1L-ZrOF2 in the NbOI2-type phase, with the ferroelectric distortion removed, ferroelectric-phase lattice kept by DFT-LDA (remark: not checked against measurements; it has no polar well) → energy referenced to the polar configuration 0.0 meV per 8-atom cell
1L-HfOBr2 in the NbOI2-type phase, with the ferroelectric distortion removed, ferroelectric-phase lattice kept by r²SCAN (remark: not checked against measurements; it has no polar well) → energy referenced to the polar configuration 0.0 meV per 8-atom cell